First-principles data

formula & symmetry & case & theory & remark & result \\
\hline
bixbyite In₂O₃ & Ia3̄ & Li-for-In substitution, In site with O coordination number 6 and average bond distance 2.19 Å, supercell moment 1 μB for charge -1, 0 μB for charge -2 & DD-r2SCAN & one charge is never the lowest (negative U); such values missed their lab check & vertical photoluminescence energy for electron capture at charge -1 0.32 eV; vertical absorption energy for exciting an electron from the defect at charge -2 to the conduction band 2.69 eV \\
diamond cubic Si & Fd-3m & Al on Si's site next to a vacancy of Si, net spin 1 μB at charge 0 and 2 μB at charge -1 & r²SCAN & the spin is unsure; such values missed their lab check & reorganization energy in charge state 0, from the optimized geometry of charge state -1 0.02 eV; Huang–Rhys factor in charge state 0, starting from the geometry of charge state -1 0.67; effective phonon energy ħΩ in charge state 0, along the 0/-1 configuration coordinate 27 meV; reorganization energy in charge state -1, from the optimized geometry of charge state 0 0.02 eV; Huang–Rhys factor in charge state -1, starting from the geometry of charge state 0 0.71; effective phonon energy ħΩ in charge state -1, along the 0/-1 configuration coordinate 28 meV \\
gas-phase reaction [MoF5]2 → 2 MoF5 & - & - & r2SCAN-D4//PBE0-D3(BJ) & not checked against measurements; a ground state's spin is unsure & dissociation enthalpy (T = 298 K) 116.0 kJ/mol \\
CNH(ads) → NH(ads) + C(ads) on Mo(321) & - & - & r2SCAN+rVV10//rev-vdW-DF2 & the same calculation in rev-vdW-DF2 missed its lab check & Ea from the adsorbed reactant 0.80 eV \\
AgCl(100) & - & top Ag atom (originally bonded to 4 Cl) carrying 1 PMe3, 1.81 nm² cell & r2SCAN+rVV10 & the whole slab distorted, so it may not be the real surface & Bader charge on Ag 0.42 e; summed ligand Bader charge 0.33 e; outward atomic displacement of Ag 0.23 Å; shortest silver–surface bond length 2.50 Å; number of bonds still linking the Ag atom to the surface 1 \\
reaction Ni(iPr-amd)2(g) + 2 SiH3N(CH3)2(g) → NiSi2(s) + 2 CH3CH(CH3)NC(CH3)NC(CH3)CH3(g) + 2 CH3NCH2(g) + 5 H2(g) & - & iPr-amd: N,N'-diisopropylacetamidinate & r2SCAN+rVV10//rev-vdW-DF2 & this method missed its lab check, putting depositions too far uphill & electronic energy of reaction 2.89 eV; free energy of reaction, ΔGr, at 200 °C and a partial pressure of 1 bar for each gas -1.87 eV; free energy of reaction, ΔGr, at 300 °C and a partial pressure of 1 bar for each gas -2.69 eV; free energy of reaction, ΔGr, at 400 °C and a partial pressure of 1 bar for each gas -3.52 eV \\
(001) silicon with Hf₀.₅Zr₀.₅O₂ over an interlayer of SiO₂ & - & mean line of the regular O atoms inside the amorphous SiO2 on the channel's lower face in a stack & PBEsol ΔSCF on HSE06 geometries & one small model of the interface; includes this model's interface dipole & ΔBE(O 1s) vs. the interior mean of the a-SiO₂ on the channel's top surface -0.03 eV \\
bare AlN (112̄0) surface & - & neutral Ge atom on Al's site, 1.07 nm² surface cell & r2SCAN+rVV10 & its k-points omit Γ, so the gap may be too wide; the reference has a trapped carrier, so it depends on that one's depth & highest occupied level of the slab (with Ge in the third atomic layer, relative to vacuum) -3.41 eV; lowest unoccupied level of the slab (with Ge in the third atomic layer, relative to vacuum) -2.45 eV; highest occupied level of the slab (with Ge in the fourth atomic layer, relative to vacuum) -3.27 eV; lowest unoccupied level of the slab (with Ge in the fourth atomic layer, relative to vacuum) -2.51 eV \\
hexagonal Ru & P6₃/mmc & (0001) cleavage with Be replacing Ru atoms at the fracture plane, Be areal density 3.95 nm⁻², i.e. 1 per 4 in-plane primitive cells, uncharged cell, interlayer spacing 2.13 Å at the cut & r2SCAN+rVV10 on r2SCAN geometries & not checked against measurements & relaxed W_sep (total for the two surfaces) 5.98 J m-2 \\
NiCl2(10-14) & - & reaction Ni(Me2amd)* + Cl* → Ni vacancy + NiCl(Me2amd)(g) (Me2amd = N,N'-dimethylacetamidinate) at a top Ni atom (originally bonded to 5 Cl), 1.44 nm² cell & r2SCAN+rVV10 & not checked against measurements & E_des of the etch product 3.43 eV \\
the aqueous cleavage of the Si-O bond of SiH(OH)2-OSiH3 (a cluster model of hydrogen silsesquioxane) by OH⁻ & - & 3 further explicit waters, etchant at 1 mol/L, associative path & LC-ωPBE-D3(BJ)/SMD//B3LYP-D4 & this method missed its lab check & Gibbs free energy of association of the separated reactants into the reactant complex at 25 °C -9.4 kJ/mol; free energy of the Si–O bond-forming transition state TS1 relative to the isolated reactants at 25 °C 44.9 kJ/mol; relative Gibbs energy of the intermediate adduct (25 °C, separated reactants taken as zero) 13.5 kJ/mol; ΔG(isolated reactants → transition state 2) for cleavage of the Si–O bond at 25 °C 24.8 kJ/mol; relative Gibbs energy of the post-reaction complex (25 °C, separated reactants as zero) -7.1 kJ/mol \\
the reaction Al(hfac)(CH3)2* → Al(CH3)2* + hfac* on Rh(111) & - & hfac: hexafluoroacetylacetonate & optB88-vdW//rev-vdW-DF2 & this method puts whole depositions too far uphill; a bond is so stretched that an adsorbate may be little more than its pieces & ΔrE for separately adsorbed species 0.96 eV \\
gas-phase dissociation LaCp → La + Cp & - & - & B2GP-PLYP-D3(BJ)//ωB97X-D3(BJ) & not checked against measurements; a ground state's spin is unsure; spin-contaminated; an atom's spin-orbit lowering may be too small & dissociation energy at 0 K 4.29 eV \\
hydrogenated amorphous silicon, with 10% H (modelled as H12Si108) & - & reaction Si-H + H2 → Si-H + H2 of one molecule with one Si-H bond, at one 1.49 Å bond picked for a low transition state, with the attacked Si bonded to 2 H and 2 Si, and the leaving H to 1 Si & PBE0-D3(BJ) on r2SCAN+rVV10 geometries & barely checked against measurements; a learned potential made the glass; other bonds change too; probably about 0.2 eV too low, to judge by coupled cluster on molecules; the highest of 2 saddles; a higher saddle may lie on the way & ETS − E(lowest state of the molecule beside the bond) 2.03 eV \\
hydroxylated (1̄11) face of monoclinic-phase HfO₂ bearing 2.3 terminal and 2.3 bridging OH groups per square nanometer & - & C atom (in C3H9HfO3; bonded to 3 H and O; one of 3 alike) of the adsorbed product of the step O-H* + Hf(OMe)4 → O-Hf(OMe)3* + MeOH, at a coverage of 0.76/nm² & HSE06 ΔSCF on r2SCAN+rVV10 geometries & its lab check passed, but had no case like this; the product may have lower forms & C 1s binding energy (referenced to the vacuum level of the adsorbate-free surface, calibrated to one measured line) 292.02 eV \\
fluorinated wurtzite ZnO (101̄0) surface with an F coverage of 11.9 nm⁻² & - & reaction Zn(CO)* + CO(g) → Zn(CO)2* at a top Zn atom (originally bonded to 4 F and 1 O), surface unit cell of 1.34 nm² & HSE06-D3(BJ)//r2SCAN+rVV10 & not checked against measurements; a state may be metastable; the surface is metastable, as it has a lower form & ligand uptake energy (negative = exothermic) -0.34 eV \\